DFT results

[SevenNet-l3i5 (machine-learned potential)] CoCuIn2 (P4/mmm) (remark: not the ground state; doubtful: it relaxed to a cell whose proportions differ from the given one's by over 8%): incompressibility = 107 GPa
[PET-OMat-S (machine-learned potential)] KMnP2S7 (C2): incompressibility = 14 GPa
[SevenNet-l3i5 (machine-learned potential)] GeIn2O7Si (Cm): incompressibility = 132 GPa
[MACE-MPA-0 (machine-learned potential)] Al6Cu5Rh (Pmmm): incompressibility = 133 GPa
[SevenNet-0 (machine-learned potential)] strontium nitride fluoride (Sr2NF) (R-3m): incompressibility = 56 GPa
[EAM (force field)] Fe3CoPt4Ag4 (Pmm2): incompressibility = 188 GPa
[MACE-MPA-0 (machine-learned potential)] AlGaIn2O6 (P-6m2): incompressibility = 168 GPa
[SevenNet-l3i5 (machine-learned potential)] MgZnSi2O6 (R3): incompressibility = 186 GPa